| Crystal | Symmetry | Case | Method | Remark | Result |
|---|---|---|---|---|---|
| In2O3 (cubic, Ia-3) with a substitutional I content of 4.8×10²⁰/cm³ (1.04% of O lattice sites) | - | periodic neutral impurities, r2SCAN lattice of the undoped host, spin-orbit coupling neglected | LAK on r2SCAN geometries | not checked against measurements | Fermi energy measured from the bottom of the conduction band for rigid filling of the undoped host bands with as many electrons 0.813 eV; rigid-band density of states at the Fermi level of the undoped host at the same electron concentration 1.1e+21 per eV per cm³ |
| (101) surface of α-cristobalite SiO2 with 4.9 Q³ silanols/nm² | - | band of the C-C stretch of CH3 bonded to C (mixed with the torsion of OH bonded to Si; the lower in wavenumber of 2 such; one mode per cell) at the reacting site after the step O-HfCl3* + tBuOH → O-HfCl2(OtBu)* + HCl (earlier: HfCl4 binds at O-H and loses Cl as HCl), cell covering 1.6 square nanometres | r2SCAN+rVV10 | such values missed their lab check in r2SCAN+rVV10; the product may have lower forms | harmonic vibrational frequency 780 cm-1 |
| non-crystalline In2O3 | - | O atom (bonded to 4 In; 2.74 Å from the defect) at interstitial H (charge -1; as H on metal; nearest metals In at 1.9 Å, In at 2.7 Å, In at 2.9 Å, In at 3.1 Å and In at 3.2 Å) | DFT (r2SCAN) | such values missed their lab check; a learned potential made the glass; usually not the lowest form at this charge | oxygen-17 quadrupolar coupling C_Q -3.30 MHz; ηQ 0.27 |
| dimerized Si0.5Ge0.5(100) (2×1) precovered with one H per dimer atom and loaded with an additional 4.9 HF per nm² | - | recoil ejection of H from the surface, hydrogen at a depth of 0.91 Å from the slab's highest atom, attached through 1 H–Ge bond, recoiling perpendicularly outward, 0 K, 1.22 nm² cell | DFT (r2SCAN) | Bader's method divides the host's own bonds unreliably | pre-recoil average Bader net charge of the germanium atoms bonded to it 0.42 e |
| TiSi | Pnma, No. 62 | osmium hopping between interstitial positions, cell edges ordered b < c < a | DFT (r2SCAN) | not checked against measurements | diffusion barrier along [010] 1.49 eV; 3D migration barrier 1.76 eV; highest saddle-point energy along the Os diffusion path relative to bulk Os 5.71 eV |
| Si(100)-(2×1):H, one H per surface dimer atom | - | reaction Si-H* + Ni(iPr-amd)2 → Si-Ni(iPr-amd)* + HiPr-amd (ligand exchange on a hydrogen-ended surface; iPr-amd = N,N'-diisopropylacetamidinato), cell cross-section 1.18 nm² parallel to the surface | transition-state theory on rev-vdW-DF2//r2SCAN+rVV10 | not checked against measurements; a lower path may exist; a spin crossing wasn't calculated; crowded by its periodic images | log₁₀ of the first-order rate constant for reaction from the adsorbed state, in s⁻¹, at 100 °C -3.6; log₁₀ of the first-order rate constant for reaction from the adsorbed state, in s⁻¹, at 200 °C -0.1; log₁₀ of the first-order rate constant for reaction from the adsorbed state, in s⁻¹, at 300 °C 2.2; log₁₀ of the first-order rate constant for reaction from the adsorbed state, in s⁻¹, at 400 °C 3.8 |
| α-quartz GeO2 | P3121 | interstitial H, charge +1, C1 symmetry, local vibrational mode: the 2nd highest of 3, a bend or wag of H across its bond to O | DFT (r2SCAN) | - | fraction of the mode's kinetic energy localized on the defect's H atom 0.91; modal KE fraction (O neighbour, 0.99 Å from defect H) 0.08; angle between the c axis and the displacement of the defect H atom 55 deg |
| glassy HfSiO4 | - | reaction Si-O + H2S → Si-SH + H-O of one molecule with one Si-O bond, initial state with the molecule next to one representative site: d(Si–O) = 1.62 Å, ∠Si–O–Si = 138°, attacked Si neighbors 4 O, leaving O neighbors 2 Si | r2SCAN+rVV10 | a learned potential made the glass | net Bader charge of the silicon atom under attack 3.26 e; net Bader charge on the departing O -1.63 e; net Bader charge on the reacting molecule's S 0.09 e; net Bader charge on the transferring H -0.03 e |
| monoclinic ZrO2 | P21/c, No. 14 | lanthanum substituting for zirconium next to nitrogen substituting for oxygen, charge +1, spin 1/2, on the O site with 3 Zr at a mean 2.09 Å, about C1 symmetry, nucleus: Zr with 7 O at 2.04 to 2.31 Å, 3.15 Å from the atom with the most spin | hybrid DFT (HSE06) | the isotropic part is numerically unsure by about 3 MHz; the isotropic part lacks core polarization | A(⁹¹Zr) principal value (smallest in magnitude) -13.5 MHz; zirconium-91 principal hyperfine coupling (intermediate in magnitude) -13.9 MHz; largest-magnitude principal value of the ⁹¹Zr hyperfine tensor -22.0 MHz |
| fluorinated α-Al2O3(0001), with 10.2 F per nm² | - | ligand transfer F* + TiCl4 → Cl* + TiFCl3, which hands Cl to a top Al atom (originally bonded to 2 O and 2 F; already with 2 Cl in place of as many F), 1.37 nm² cell | r2SCAN+rVV10 | not checked against measurements; the ligand ends on another atom; the starting surface has a lower form | overall reaction energy, separated reactants to separated products -0.01 eV |
| a single Sb adatom at a close-packed step of Ni(100) | - | - | RPBE | - | closest Ni contact distance at the base of the step 2.60 Å; Bader net atomic charge at the bottom of the step 0.17 e; absolute value of the Hirshfeld magnetic moment at the step's foot 0.02 μB |
| 4H-SiC | P63mc, No. 186 | iridium substituting for silicon, 4H polytype, charge -1, spin 1, on the hexagonal site of Si, about Cs symmetry, nucleus: C with 3 Si at 1.84 to 1.85 Å and 1 Ir at 2.04 Å, 2.04 Å from the atom with the most spin | DD-PBE0 on HSE06 geometries | the ground state is unsure | carbon-13 contact hyperfine coupling 3.55 MHz; ¹³C anisotropic hyperfine parameter b (A∥ = a + 2b) 5.41 MHz; site spin magnetisation (Voronoi-cell integration) 0.158 electrons |
| Langmuir–Hinshelwood step (CH3)3CNH2* + O* → CH3C(CH2)(CH3)NH2* + OH* on the (110) surface of Mo precovered with 10.7 O per nm² | - | 1.12 nm² of surface per periodic cell | harmonic transition-state theory on RPBE//rev-vdW-DF2 | the layer has a lower arrangement that the search missed; the layer rearranges into a higher form than its reference, and a lower one may exist; may be too fast, as any rise to the separated fragments isn't counted | log10 of the forward rate constant in s⁻¹ at 200 °C, per site at unit coverages -6.0; log10 of the forward rate constant in s⁻¹ at 300 °C, per site at unit coverages -2.8; log10 of the forward rate constant in s⁻¹ at 400 °C, per site at unit coverages -0.6 |
| Ru_4 cluster on the clean m-WO3(001) surface | - | best structure from the search, no reaction with the substrate | rev-vdW-DF2 | the same calculation in r2SCAN+rVV10 missed its lab check; an atom lies within the surface; the flat form isn't level | E_(N−1) + E1 − EN (adsorbed clusters and isolated adatom) 2.89 eV |
| (001)-oriented monoclinic HfO2 after surface hydroxylation (7.6 × 10¹⁴ OH/cm² in bridging sites) | - | adsorbed product of the step O-H* + O-Hf(NMe2)3* → (O)2Hf(NMe2)2* + HNMe2 (earlier: Hf(NMe2)4 binds at O-H and loses NMe2 as HNMe2), coverage 0.95 × 10¹⁴ cm⁻² | r2SCAN on r2SCAN+rVV10 geometries | the product may have lower forms | vacuum level (VL) shift due to the adsorbate, referenced to the adsorbate-free surface -0.65 eV |
| amorphous Ga-Zn oxide (Ga:Zn = 1:5) | - | Zn atom (bonded to 4 O; 2.48 Å from the defect) at an O vacancy holding two H (charge +2; as one H on metal and a hydroxyl; the missing O was bonded to 1 Ga and 3 Zn; nearest metals Ga at 1.8 Å, Zn at 1.9 Å, Zn at 2.5 Å, Ga at 3.2 Å and Zn at 3.2 Å) | HSE06 on r2SCAN geometries | such values missed their lab check; a learned potential made the glass | ⁶⁷Zn C_Q -27.6 MHz |
| antipolar orthorhombic (Pbca) HfO2 doped with 6.25 cat.% Ce | - | film constrained in plane to the (001) net of the polar phase, biaxially strained by +1%, own lowest-energy orientation, alloy modeled by one Hf30Ce2O64 SQS | r2SCAN+rVV10 | not checked against measurements | shortest pseudocubic lattice parameter 4.986 Å; pseudocubic lattice parameter bpc, with apc ≤ bpc ≤ cpc 5.097 Å; longest pseudocubic lattice parameter 5.304 Å |
| second saddle point on the aqueous H2SO5 oxidation pathway of the Ge-Si bond of GeH(OH)2-SiH3, a cluster model of SiGe | - | 3 further explicit waters, etchant at 1 mol/L, its parts already together, multistep oxidation; at this point: Ge-Si breaks and H transfer | B3LYP-D4/C-PCM | - | Ge–Si_LG distance (LG: leaving group) 2.478 Å; unsigned wavenumber of the imaginary mode 59 cm-1 |
| InP | - | beryllium substituting for indium next to nitrogen substituting for phosphorus, charge +2, Cs symmetry, local vibrational mode: the 3rd highest of 9 found about its light atoms, an asymmetric P-Be-P stretch | DFT (r2SCAN) | - | fraction of the mode's kinetic energy localized on the defect's Be atom 0.81; fraction of the mode's kinetic energy on a P atom 2.16 Å from the defect's Be atom (larger fraction of 2 such atoms) 0.09; fraction of the mode's kinetic energy on a P atom 2.16 Å from the defect's Be atom (smaller fraction of 2 such atoms) 0.09; angle between ⟨110⟩ and the displacement of the defect Be atom 0 deg |
| hydroxylated β-Ga2O3(010), with 5.8 terminal OH and 5.8 bridging OH per nm² | - | reaction O-H* + Ga(tBu)3 → O-Ga(tBu)2* + isobutane (first ligand exchange), 1.37 nm² cell | r2SCAN+rVV10 | - | d(Ga-O) of the new bond, product 1.88 Å |
| TaN | P-62m, No. 189 | C at a vacancy trap on the N sublattice, 5 Ta around C, vacancy creation plus C insertion, diamond and elemental N reservoirs | PBEsol on rescaled r2SCAN geometries | not checked against measurements | solution energy without ZPE correction 1.41 eV |
| amorphous ternary oxide containing indium and gallium in a mole ratio of 2 to 1 | - | In atom (bonded to 6 O; 3.77 Å from the defect) at an O vacancy (charge +2; the missing O was bonded to 2 In and 1 Ga; nearest metals Ga at 1.9 Å, In at 2.5 Å, In at 2.8 Å, In at 3.2 Å and In at 3.6 Å) | DFT (r2SCAN) | not checked against measurements; a learned potential made the glass; includes a lasting rearrangement of the glass; without the cell's charged background, about 0.2 eV higher per unit of positive charge; with the core hole its sign may differ | initial-state In 1s core-level shift (CLS) from the mean In binding energy in the defect-free film -0.12 eV; initial-state indium 1s core-electron binding energy minus that of the same atom without the defect -0.03 eV |
| the aqueous cleavage of the Si-N bond of Si(NHSiH3)2(NH2)-NH2 (a cluster model of silicon nitride) by HF with H3PO4 | - | 3 further explicit waters, etchant at 1 mol/L, its parts already together, an alternative to the lowest path found, associative path | LC-ωPBE-D3(BJ)/SMD//B3LYP-D4 | this method missed its lab check; ωB97M-V's Si-N barriers are far below those from measured etch rates | activation free energy at 25 °C (largest rise from the reactants or any earlier minimum) 48.0 kJ mol⁻¹ |
| amorphous ternary oxide containing indium and zinc in a mole ratio of 1 to 3 | - | Zn atom (bonded to 3 O; to 4 O without the defect; 2.02 Å from the defect) at an O vacancy holding one H (charge -1; as H on metal; the missing O was bonded to 3 In and 1 Zn; nearest metals Zn at 1.8 Å, In at 1.9 Å, Zn at 2.0 Å, In at 2.8 Å and In at 3.7 Å) | DFT (r2SCAN) | such values missed their lab check; a learned potential made the glass; it may ionize in a larger cell; metals trap two of the electrons, and in HSE06 such forms are almost never as stable as charge +1; includes a lasting rearrangement of the glass | ⁶⁷Zn C_Q 20.7 MHz; ηQ 0.77 |